Simulation summary

InGaZnO₄ (amorphous), O atom (neighbours Ga at 1.84 Å (which has 3 O), Ga at 1.86 Å (4 O), In at 2.18 Å (6 O); 2.9 Å from the defect) at an O vacancy (charge +1; the missing O was bonded to 1 In, 1 Ga and 2 Zn; nearest metals Ga at 1.9 Å, Zn at 2.3 Å, In at 2.4 Å, Zn at 2.4 Å and In at 3.6 Å) | r2SCAN meta-GGA (remark: not checked against measurements; a learned potential made the glass; it may ionize in a larger cell; this form is never the stable one in HSE06) | Fermi contact coupling A_iso of ¹⁷O -46.0 MHz | principal ¹⁷O HFCC (smallest in magnitude) -35.1 MHz | intermediate-magnitude ¹⁷O A-tensor principal component -35.3 MHz | ¹⁷O hyperfine tensor eigenvalue of greatest magnitude -67.6 MHz
amorphous oxide with a metal composition of In:Ga:Zn = 1:1:2, O atom (neighbours Ga at 1.83 Å (which has 3 O), Zn at 2.01 Å (4 O), In at 2.23 Å (6 O), Zn at 2.50 Å (5 O); 2.92 Å from the defect) at an O vacancy (charge +1; the missing O was bonded to 1 Ga and 2 Zn; nearest metals Ga at 1.9 Å, Zn at 2.1 Å, Zn at 2.5 Å, Zn at 3.2 Å and Ga at 3.3 Å) | r2SCAN meta-GGA (remark: not checked against measurements; a learned potential made the glass; this form is never the stable one in HSE06) | Fermi contact coupling A_iso of ¹⁷O -39.6 MHz | principal ¹⁷O HFCC (smallest in magnitude) -29.6 MHz | intermediate-magnitude ¹⁷O A-tensor principal component -29.7 MHz | ¹⁷O hyperfine tensor eigenvalue of greatest magnitude -59.5 MHz
In-Zn-O in the amorphous phase (In:Zn at. ratio 1:1), O atom (neighbours Zn at 1.99 Å (which has 4 O), Zn at 2.07 Å (4 O), In at 2.18 Å (6 O), In at 2.26 Å (4 O); 2.71 Å from the defect) at an O vacancy (charge +1; the missing O was bonded to 2 In and 1 Zn; nearest metals In at 2.0 Å, Zn at 2.1 Å, In at 2.2 Å, In at 3.1 Å and In at 3.3 Å) | HSE06 on r²SCAN geometries (remark: not checked against measurements; a learned potential made the glass; it may ionize in a larger cell; this form is never the stable one in HSE06) | Fermi contact coupling A_iso of ¹⁷O -46.6 MHz | principal ¹⁷O HFCC (smallest in magnitude) -35.2 MHz | intermediate-magnitude ¹⁷O A-tensor principal component -35.5 MHz | ¹⁷O hyperfine tensor eigenvalue of greatest magnitude -69.2 MHz
amorphous Ga-Zn oxide (Ga:Zn = 2:1), O atom (neighbours Ga at 1.82 Å (which has 3 O), Zn at 1.96 Å (4 O), Zn at 2.15 Å (4 O), Zn at 2.26 Å (4 O); 2.37 Å from the defect) at an O vacancy (charge +1; the missing O was bonded to 2 Ga and 1 Zn; nearest metals Ga at 1.7 Å, Ga at 1.8 Å, Zn at 2.2 Å, Zn at 3.0 Å and Ga at 3.0 Å) | LAK on r²SCAN geometries (remark: not checked against measurements; a learned potential made the glass; this form is never the stable one in HSE06) | Fermi contact coupling A_iso of ¹⁷O -39.1 MHz | principal ¹⁷O HFCC (smallest in magnitude) -28.7 MHz | intermediate-magnitude ¹⁷O A-tensor principal component -28.9 MHz | ¹⁷O hyperfine tensor eigenvalue of greatest magnitude -59.6 MHz
Ga₂O₃ (amorphous), O atom (neighbours Ga at 1.83 Å (which has 3 O), Ga at 1.85 Å (4 O), Ga at 1.85 Å (4 O); 3.69 Å from the defect) at an O vacancy holding one H (charge 0; as H on metal; the missing O was bonded to 3 Ga; nearest metals Ga at 1.7 Å, Ga at 1.8 Å, Ga at 2.4 Å, Ga at 3.0 Å and Ga at 3.2 Å) | r2SCAN meta-GGA (remark: not checked against measurements; a learned potential made the glass; this form is never the stable one in HSE06) | Fermi contact coupling A_iso of ¹⁷O -51.8 MHz | principal ¹⁷O HFCC (smallest in magnitude) -35.5 MHz | intermediate-magnitude ¹⁷O A-tensor principal component -35.8 MHz | ¹⁷O hyperfine tensor eigenvalue of greatest magnitude -84.0 MHz
amorphous In-Ga-Zn oxide (In:Ga:Zn = 1:3:2), O atom (neighbours Ga at 1.85 Å (which has 4 O), Ga at 1.87 Å (3 O), In at 2.19 Å (5 O); 2.65 Å from the defect) at an O vacancy (charge +1; the missing O was bonded to 3 In and 1 Ga; nearest metals Ga at 1.8 Å, In at 2.4 Å, In at 2.5 Å, In at 2.6 Å and Zn at 3.0 Å) | LAK on r²SCAN geometries (remark: not checked against measurements; a learned potential made the glass; this form is never the stable one in HSE06) | Fermi contact coupling A_iso of ¹⁷O -63.9 MHz | principal ¹⁷O HFCC (smallest in magnitude) -55.3 MHz | intermediate-magnitude ¹⁷O A-tensor principal component -55.4 MHz | ¹⁷O hyperfine tensor eigenvalue of greatest magnitude -81.1 MHz
amorphous In-Ga-Zn oxide (In:Ga:Zn = 1:2:1), O atom (neighbours Ga at 1.86 Å (which has 4 O), Ga at 1.92 Å (4 O), Zn at 2.15 Å (4 O), In at 2.39 Å (5 O); 3.26 Å from the defect) at an O vacancy (charge +1; the missing O was bonded to 1 In, 1 Ga and 1 Zn; nearest metals Ga at 1.9 Å, Zn at 2.0 Å, In at 2.6 Å, In at 3.1 Å and Ga at 3.4 Å) | LAK on r²SCAN geometries (remark: not checked against measurements; a learned potential made the glass; this form is never the stable one in HSE06) | Fermi contact coupling A_iso of ¹⁷O -67.0 MHz | principal ¹⁷O HFCC (smallest in magnitude) -58.0 MHz | intermediate-magnitude ¹⁷O A-tensor principal component -58.3 MHz | ¹⁷O hyperfine tensor eigenvalue of greatest magnitude -84.7 MHz
In-Zn-O in the amorphous phase (In:Zn at. ratio 1:5), O atom (neighbours Zn at 1.97 Å (which has 4 O), In at 2.13 Å (4 O), Zn at 2.23 Å (5 O), In at 2.23 Å (4 O); 2.23 Å from the defect) at an O vacancy (charge +1; the missing O was bonded to 3 In; nearest metals In at 2.0 Å, In at 2.0 Å, In at 2.2 Å, Zn at 3.2 Å and Zn at 3.2 Å) | HSE06 on r²SCAN geometries (remark: not checked against measurements; a learned potential made the glass; it may ionize in a larger cell; this form is never the stable one in HSE06) | Fermi contact coupling A_iso of ¹⁷O -67.7 MHz | principal ¹⁷O HFCC (smallest in magnitude) -54.4 MHz | intermediate-magnitude ¹⁷O A-tensor principal component -55.9 MHz | ¹⁷O hyperfine tensor eigenvalue of greatest magnitude -92.8 MHz
Ga-Zn-O in the amorphous phase (Ga:Zn at. ratio 1:1), O atom (neighbours Ga at 1.92 Å (which has 4 O), Ga at 1.95 Å (4 O), Zn at 2.03 Å (4 O), Zn at 2.10 Å (4 O); 3.13 Å from the defect) at an O vacancy (charge +1; the missing O was bonded to 2 Ga and 1 Zn; nearest metals Ga at 1.8 Å, Zn at 2.0 Å, Ga at 2.7 Å, Ga at 3.5 Å and Ga at 3.6 Å) | HSE06 on r²SCAN geometries (remark: not checked against measurements; a learned potential made the glass; this form is never the stable one in HSE06) | Fermi contact coupling A_iso of ¹⁷O -28.1 MHz | principal ¹⁷O HFCC (smallest in magnitude) -18.7 MHz | intermediate-magnitude ¹⁷O A-tensor principal component -19.0 MHz | ¹⁷O hyperfine tensor eigenvalue of greatest magnitude -46.5 MHz
amorphous In-Ga-Zn oxide (In:Ga:Zn = 1:3:6), O atom (neighbours Ga at 1.92 Å (which has 4 O), Zn at 1.96 Å (4 O), In at 2.09 Å (5 O); 1.95 Å from the defect) at an O vacancy (charge +1; the missing O was bonded to 1 In, 2 Ga and 1 Zn; nearest metals Ga at 1.7 Å, Zn at 1.9 Å, In at 2.5 Å, Ga at 2.7 Å and Ga at 3.0 Å) | r2SCAN meta-GGA (remark: not checked against measurements; a learned potential made the glass; it may ionize in a larger cell; this form is never the stable one in HSE06) | Fermi contact coupling A_iso of ¹⁷O -100 MHz | principal ¹⁷O HFCC (smallest in magnitude) -93.0 MHz | intermediate-magnitude ¹⁷O A-tensor principal component -94.0 MHz | ¹⁷O hyperfine tensor eigenvalue of greatest magnitude -114 MHz